First-principles data

According to DFT-PBEsol, Ti3PdAl2 (Cmmm) has a computed bandgap of 0.00 eV.

According to r²SCAN+rVV10, MgNi6Ge6 (P6/mmm) has a volume per atom of 13.1 A^3/atom.

According to hybrid DFT (HSE06), a neutral Al vacancy in Ba2Mg3Al (R-3m) (24-atom cell) has a near-Fermi-level density of states (DOS, window half-width ≈ 0.4 eV) of 0.688 states/eV per atom.

According to HSEsol, a neutral Ga vacancy in Sc4NiCu2Ga (R-3m) (32-atom cell) has a near-Fermi-level density of states (DOS, window half-width ≈ 0.4 eV) of 0.503 states/eV per atom.

At the DFT-PBEsol level, ScCuOS (1 0 0) (#129) (7.2 Å slab) (remark: doubtful: the cells may differ in a second way, such as a distortion that only some of them made, so their differences needn't come from the stated change) shows an E_surf of 0.84 J/m².

According to PBEsol+DMFT, a slab cut parallel to the (110) plane of FeCoZn (thickness ≈ 10 Å) has a max. long-lived d moment (PM state) of 2.325 μ_B and a max. instantaneous d moment of 2.595 μ_B.

According to PET-MAD-S 1.6 (machine-learned potential), Al_Si in LaScRhSi₂ (#119) (1 of 10 replaced) has an energy of substitution of 0.80 eV.

At the HSE06+D3 level, a two-dimensional crystal of Pt₃PdS₈ (#166) (1-layer) shows a cleavage energy of 0.30 J/m².